Simulation summary

According to rev-vdW-DF2, Ni(CH2CHCH2)Cp adsorbed on Si-terminated NiSi2(111) precovered with 2.6 N(CH3)2 per nm² (1.15 nm² of surface per periodic cell) has a shortest Ni–Si bond length between adsorbate and surface of 2.35 Å, a shortest C–Si bond length between adsorbate and surface of 1.91 Å, a max. Ni-C bond length (adsorbate) of 2.27 Å and a longest C-C bond length in the adsorbate of 1.50 Å.